First-principles data

Calculations on the point defect W(Pd) in PdTa [P4/nmm] (12.5% W doping) with r²SCAN yield an a of 3.273 Å, a lattice parameter c of 6.160 Å, a mean distance between the dopant and its 14 nearest neighbours of 2.952 Å and a relative change in volume per atom of 0.669 %.

With r²SCAN, we obtain for the neutral point defect Cu(i) in NiPt2Cs2Se4 [Fmmm] (supercell size: 36 atoms) a largest displacement of a host atom of 0.173 Å.

Calculations on the point defect N(O) in AlLuB2O6 [R-3] (1/24 substitution) with HSE yield a ΔE_sub of 5.20 eV.

Calculations on Ga3Au4La2Si [P-4m2] with r2SCAN+SOC yield a D(E) averaged from about 0.4 eV below to about 0.4 eV above E_F of 0.458 states/eV per atom.

With HSE, we obtain for the (110) surface plane of NiPt5Fe4 [P4/mmm] (d_slab = 7.6 Å) (remark: doubtful: the cells may be in different spin or electronic states, so their differences needn't come from the stated change) a max. atomic spin moment m_s of 3.586 Bohr magnetons.

With SCAN+rVV10, we obtain for LiTiIrSn [F-43m] a strong-absorption onset (α = 10 μm⁻¹) of 1.720 eV, a reflectivity R(λ = 589 nm) of 53.72 %, an index of refraction at 589 nm of 5.931, an optical constant k at λ = 589 nm of 1.796, an index of refraction at 193 nm of 1.718 and an optical constant k at λ = 193 nm of 2.166.

Calculations on a slab model of the (10-10) surface of AgHf6Sb2 (approximately 13 Å thick, indexed in the ordered unit cell, with Zr on the outermost Hf sites) with GGA-PBEsol yield a work function φ of 3.96 eV.

Calculations on the (0001) surface plane of Sn6GaIn8 [R-3] (d_slab = 12.7 Å) with r²SCAN yield a work function φ of 4.02 eV.